{"compound": "reaction MoH2Cp2* + H* → MoH2(Cp)* + CpH* on Mo(110) precovered with 4.6 H per nm²", "system": "1.75 nm² cell", "method": "optB88-vdW//rev-vdW-DF2", "remark": "the same calculation in rev-vdW-DF2 missed its lab check on clean surfaces' barriers; the barrier may be too low, as DFT didn't follow the whole path; DFT didn't follow the whole path", "activation energy Ea (reference: reactants adsorbed separately) [eV]": 1.12}
{"compound": "gas-phase reaction Si(OCH3)3(CH2CH2CH3) + Si(O)(OSiH3)3 → Si(OCH2)(OCH3)2(CH2CH2CH3) + Si(OH)(OSiH3)3", "system": "second reactant: a molecular model of a non-bridging oxygen, which is an Si-O radical; surface modeled: silica", "method": "PBE0-D3(BJ)//ωB97X-D3(BJ)", "remark": "not checked against measurements", "298 K reaction enthalpy [kJ mol⁻¹]": -108.2}
{"compound": "amorphous InGaZnO4 (cooled at 270 K/ps)", "system": "O atom (neighbours Ga at 1.87 Å (which has 4 O), Ga at 2.04 Å (5 O), Zn at 2.24 Å (5 O), In at 2.25 Å (6 O), Zn at 2.48 Å (3 O); 3.72 Å from the defect) at an O vacancy (charge 0; the missing O was bonded to 1 In and 2 Zn; nearest metals Zn at 1.4 Å, In at 1.7 Å, Zn at 1.8 Å, In at 3.2 Å and Zn at 3.5 Å)", "method": "LAK on r2SCAN geometries", "remark": "such values missed their lab check; a learned potential made the glass; the structure isn't a minimum in HSE06", "¹⁷O quadrupole coupling constant (C_Q) [MHz]": 3.76, "EFG tensor asymmetry": 0.44}
{"compound": "gas-phase electron-impact dissociative ionization SiF3(OH) + e⁻ → OH⁺ + SiF3 + 2e⁻", "method": "CCSD(T)//ωB97X-D3(BJ)", "remark": "not checked against measurements", "thermodynamic threshold energy at 0 K [eV]": 18.93}
{"compound": "indium zinc oxide (amorphous, 1 In per 3 Zn)", "system": "In atom (bonded to 5 O; to 6 O without the defect; 2.32 Å from the defect) at an O vacancy holding one H (charge +1; as H on metal; the missing O was bonded to 1 In and 3 Zn; nearest metals Zn at 1.9 Å, Zn at 2.0 Å, In at 2.3 Å, Zn at 2.4 Å and Zn at 3.1 Å)", "method": "r²SCAN", "remark": "not checked against measurements; a learned potential made the glass; without the cell's charged background, about 0.2 eV higher per unit of positive charge; with the core hole its sign may differ", "In 1s binding energy shift in the initial-state approximation, relative to the In mean in the pristine film [eV]": 0.26, "In 1s binding energy shift in the initial-state approximation, relative to the same atom without the defect [eV]": 0.37}
{"compound": "Si(111), with one F on each top Si atom", "system": "etch step (*Si)SiF3 → *SiF + SiF2(g) (SiF2 leaving; once the site has reacted with 2 F2), 1.15 nm² cell", "method": "r2SCAN+rVV10", "remark": "an adsorbed atom starts beneath the surface", "bond length of the newly formed Si–F bond in the product state [angstrom]": 1.62}
{"compound": "zincblende BP", "space_group": "#216", "system": "point defect N_P, neutral, 1e20 defects/cm³", "method": "PBEsol (partly with r2SCAN force constants) + T-matrix and Boltzmann transport", "remark": "the same calculation in r2SCAN missed its lab check", "relative decrease in lattice thermal conductivity κL at 300 K [%]": 25, "additional thermal resistivity at 300 K [m K/kW]": 0.68}
{"compound": "fluorinated monoclinic HfO2(-111), with 18.3 F per nm²", "system": "C atom (in CH3Al; bonded to 3 H and Al) of reacted AlMe3 (split into CH3Al (on F) and C2H6 (with no bond to the surface)), coverage 0.76 per nm²", "method": "HSE06 ΔSCF on r2SCAN+rVV10 geometries", "remark": "not checked against measurements; the surface is metastable, as it has a lower form; other products may be lower", "shift in C 1s binding energy from that of C bonded to 3 H and Al in gaseous trimethylaluminum (TMA) [eV]": 1.48}
{"compound": "SiO2(101) (α-cristobalite, single SiOH: 4.9 nm⁻²)", "system": "surface O atom (bonded to Si, and to Si of the adsorbate; 0.4 Å below the adsorbate-free surface's top heavy atom) beside the adsorbed product of the step O-H* + SiMe3Cl → O-SiMe2Cl* + CH4, coverage 0.61 per nm²", "method": "HSE06 ΔSCF on r2SCAN+rVV10 geometries", "remark": "its lab check passed, but had no case like this; the product may have lower forms", "O 1s XPS peak position on a binding-energy scale zeroed at the adsorbate-free surface's vacuum level and calibrated with one measured line [eV]": 537.92, "oxygen 1s core-electron binding energy shift (ΔCEBE) from the same level in the substrate [eV]": -0.03}
{"compound": "CoSi2 (cobalt silicide)", "space_group": "#225", "system": "off-center O_Si", "method": "r2SCAN + defect scattering theory", "remark": "not checked against measurements", "dρ_0/dc (c → 0) [μΩ cm per at.%]": 18.5}
{"compound": "reaction IrCp(CO)2(g) + 29/2 H2O2(g) → Ir(s) + 7 CO2(g) + 17 H2O(g)", "method": "RPBE//rev-vdW-DF2", "remark": "this method missed its lab check, putting depositions too far uphill", "E_elec(products) − E_elec(reactants) [eV]": -47.20, "free energy change of the reaction at 200 °C, 1 bar of each gas [eV]": -52.68, "free energy change of the reaction at 300 °C, 1 bar of each gas [eV]": -53.77, "free energy change of the reaction at 400 °C, 1 bar of each gas [eV]": -54.83}
{"compound": "dissociative electron capture by gaseous ZrF2Cl to give ZrF2 + Cl⁻", "method": "ωB97M-V//ωB97X-D3(BJ)", "remark": "not checked against measurements; a ground state's spin is unsure", "thermodynamic threshold energy at 0 K [eV]": 1.81}
{"compound": "Si dangling bond back-bonded to three Si atoms near the Al2O3/Si(001) interface", "system": "0.9 Å into the Si from interface 1, the upper (001) face of Si against Al2O3, Fermi level at the VBM of Si, against H2 molecules", "method": "r²SCAN", "remark": "one site in one model; not checked against measurements", "formation energy of the defect in charge state +1 relative to the same site passivated by hydrogen [eV]": 1.02, "formation energy of the defect in charge state 0 relative to the same site passivated by hydrogen [eV]": 0.82, "formation energy of the defect in charge state -1 relative to the same site passivated by hydrogen [eV]": 1.20}
{"compound": "isolated neutral La–Au diatomic system", "system": "lowest electronic state found, relative to the separate atoms", "method": "scalar-relativistic MP2", "remark": "not checked against measurements", "pair potential V(r) at r = 1 Å [eV]": 345.8, "pair potential V(r) at r = 1.1 Å [eV]": 215.8, "pair potential V(r) at r = 1.2 Å [eV]": 136.0, "pair potential V(r) at r = 1.3 Å [eV]": 86.27, "pair potential V(r) at r = 1.4 Å [eV]": 54.79, "pair potential V(r) at r = 1.5 Å [eV]": 34.53}
{"compound": "aqueous cleavage of the Si-O bond of Si(CH2NH2)(OH)2-OSiH3 (a cluster model of a low-k film or a silane's monolayer) by F⁻", "system": "3 further explicit waters, etchant at 1 mol/L, associative path", "method": "ωB97M-V/C-PCM//B3LYP-D4", "remark": "this method missed its lab check; the change with temperature is unreliable", "log10 of the pseudo-first-order Eyring rate constant per bond in s⁻¹ at 80 °C and 1 mol/L etchant": 7.2}
{"compound": "the reaction CH3C(CH)C(CH)CH3* → CH3C(C)C(CH)CH3* + H* on Ru(10-11)", "method": "rev-vdW-DF2", "remark": "this method missed its lab check", "energy barrier for the surface reaction from the adsorbed initial state [eV]": 0.30}